Compound & Space group & Theory & Result \\
\hline
CaMg2Zn2Ga2 & R-3m & r²SCAN & mean Bader charge (Ca) 1.39 e; mean Bader charge (Mg) 1.46 e; mean Bader charge (Zn) -0.59 e; mean Bader charge (Ga) -1.56 e \\
triclinic polonium sulfide & P1 & r2SCAN+rVV10 & mean Bader charge (Po) 0.49 e; mean Bader charge (S) -0.49 e \\
pyrochlore silver antimonate & - & r²SCAN & mean Bader charge (Ag) 0.69 e; mean Bader charge (Sb) 3.13 e; mean Bader charge (O) -1.28 e \\
orthorhombic WRh$_{3}$Ir$_{2}$ & Pmmn & r²SCAN & mean Bader charge (W) 1.21 e; mean Bader charge (Rh) -0.11 e; mean Bader charge (Ir) -0.44 e \\
tetragonal TiNb$_{2}$V & P4/mmm & r²SCAN & mean Bader charge (Ti) 0.78 e; mean Bader charge (Nb) -0.44 e; mean Bader charge (V) 0.10 e \\
double perovskite Ba$_{2}$CdReO$_{6}$ & - & r²SCAN & mean Bader charge (Ba) 1.61 e; mean Bader charge (Cd) 1.36 e; mean Bader charge (Re) 2.83 e; mean Bader charge (O) -1.24 e \\
monoclinic Ca$_{3}$Cu$_{2}$Ag$_{4}$ & C2/m & r²SCAN & mean Bader charge (Ca) 1.39 e; mean Bader charge (Cu) -0.57 e; mean Bader charge (Ag) -0.76 e \\
hexagonal La$_{3}$CuGeS$_{7}$ & P6$_{3}$ & r²SCAN & mean Bader charge (La) 1.94 e; mean Bader charge (Cu) 0.40 e; mean Bader charge (Ge) 1.44 e; mean Bader charge (S) -1.10 e \\
monoclinic C$_{10}$H$_{13}$N$_{3}$O$_{3}$ & P2$_{1}$ & r2SCAN+rVV10 & mean Bader charge (C) 0.33 e; mean Bader charge (H) 0.10 e; mean Bader charge (O) -0.78 e; mean Bader charge (N) -0.77 e \\
Rb2NaCrI6 & C2/m & r2SCAN+U+rVV10 & mean Bader charge (Rb) 0.85 e; mean Bader charge (Na) 0.85 e; mean Bader charge (Cr) 1.27 e; mean Bader charge (I) -0.64 e \\
LaHf2CuP4 & Cmcm & r²SCAN & mean Bader charge (La) 1.69 e; mean Bader charge (Hf) 1.94 e; mean Bader charge (Cu) 0.19 e; mean Bader charge (P) -1.44 e \\
monoclinic BiGaV$_{2}$S$_{6}$ & P2$_{1}$/m & r2SCAN+rVV10 & mean Bader charge (Bi) 1.34 e; mean Bader charge (Ga) 1.31 e; mean Bader charge (V) 1.53 e; mean Bader charge (S) -0.95 e \\
monoclinic Zr$_{8}$Co$_{2}$C & C2/m & r²SCAN & mean Bader charge (Zr) 0.78 e; mean Bader charge (Co) -2.01 e; mean Bader charge (C) -2.22 e \\
trigonal Ba$_{3}$ZrSn$_{2}$O$_{9}$ & P-3m1 & r²SCAN & mean Bader charge (Ba) 1.58 e; mean Bader charge (Zr) 2.64 e; mean Bader charge (Sn) 2.57 e; mean Bader charge (O) -1.39 e \\
tetragonal Ti$_{2}$Fe$_{2}$IrPdAl$_{2}$ & P-4m2 & r²SCAN & mean Bader charge (Ti) 1.45 e; mean Bader charge (Fe) -0.76 e; mean Bader charge (Ir) -2.89 e; mean Bader charge (Pd) -2.04 e; mean Bader charge (Al) 1.78 e \\
orthorhombic CeYTe$_{6}$ & Amm2 & r2SCAN+rVV10 & mean Bader charge (Ce) 1.63 e; mean Bader charge (Y) 1.83 e; mean Bader charge (Te) -0.58 e \\
orthorhombic Mg$_{8}$RhSn$_{2}$ & Immm & r²SCAN & mean Bader charge (Mg) 1.44 e; mean Bader charge (Rh) -5.50 e; mean Bader charge (Sn) -3.00 e \\
BaV2O6 & C2/m & r²SCAN & mean Bader charge (Ba) 1.67 e; mean Bader charge (V) 2.32 e; mean Bader charge (O) -1.05 e \\
orthorhombic MgMnB$_{4}$ & Pbam & r²SCAN & mean Bader charge (Mg) 1.72 e; mean Bader charge (Mn) 0.72 e; mean Bader charge (B) -0.61 e \\
cubic Ca$_{12}$Cu$_{6}$Al & Im-3 & r²SCAN & mean Bader charge (Ca) 1.19 e; mean Bader charge (Cu) -1.71 e; mean Bader charge (Al) -3.05 e \\
orthorhombic MnNi$_{5}$ & Amm2 & r²SCAN & mean Bader charge (Mn) 0.59 e; mean Bader charge (Ni) -0.12 e \\
monoclinic CdHCl & P2$_{1}$/c & r²SCAN & mean Bader charge (Cd) 0.67 e; mean Bader charge (H) -0.01 e; mean Bader charge (Cl) -0.66 e \\
hexagonal LaY$_{2}$Ga$_{6}$ & P6/mmm & r²SCAN & mean Bader charge (La) 1.43 e; mean Bader charge (Y) 1.66 e; mean Bader charge (Ga) -0.79 e \\
rhombohedral Cr$_{4}$PuSe$_{8}$ & R-3m & r²SCAN & mean Bader charge (Cr) 1.25 e; mean Bader charge (Pu) 1.78 e; mean Bader charge (Se) -0.85 e \\
W3Ru3Pt2 & Pmmm & r²SCAN & mean Bader charge (W) 0.88 e; mean Bader charge (Ru) -0.20 e; mean Bader charge (Pt) -1.01 e \\
orthorhombic Tb$_{2}$GeB$_{2}$O$_{8}$ & Pbcn & r²SCAN & mean Bader charge (Tb) 2.27 e; mean Bader charge (Ge) 2.48 e; mean Bader charge (B) 2.42 e; mean Bader charge (O) -1.48 e \\
orthorhombic Mg$_{3}$Ir & Pnma & r²SCAN & mean Bader charge (Mg) 1.47 e; mean Bader charge (Ir) -4.41 e \\
tetragonal Sr$_{2}$CuAu$_{3}$As$_{4}$ & P-4m2 & r²SCAN & mean Bader charge (Sr) 1.47 e; mean Bader charge (Cu) 0.19 e; mean Bader charge (Au) -0.57 e; mean Bader charge (As) -0.35 e \\
trigonal AgAsSeO$_{6}$ & P312 & r²SCAN & mean Bader charge (Ag) 0.82 e; mean Bader charge (As) 2.84 e; mean Bader charge (Se) 2.84 e; mean Bader charge (O) -1.08 e \\
cubic K$_{2}$NaAgF$_{6}$ & Fm-3m & r²SCAN & mean Bader charge (K) 0.91 e; mean Bader charge (Na) 0.90 e; mean Bader charge (Ag) 1.57 e; mean Bader charge (F) -0.72 e \\
C3H4N6O & P21/c & r2SCAN+rVV10 & mean Bader charge (C) 0.74 e; mean Bader charge (H) 0.12 e; mean Bader charge (O) -0.53 e; mean Bader charge (N) -0.36 e \\
hexagonal Zr$_{3}$RuAl$_{3}$Si$_{2}$ & P-62m & r²SCAN & mean Bader charge (Zr) 1.42 e; mean Bader charge (Ru) -3.82 e; mean Bader charge (Al) 1.49 e; mean Bader charge (Si) -2.45 e \\